According to PET-OMat-S+D3(BJ) (machine-learned potential), InSbSeTe2 (space group R3m, #160) (-0.75% [1-100] uniaxial strain) has a mean atomic volume of 28.7 Å³ per atom.

According to DFT (LDA), Os4Hg3Si3 (space group C2/m, #12) has a mean atomic volume of 16.6 Å³ per atom.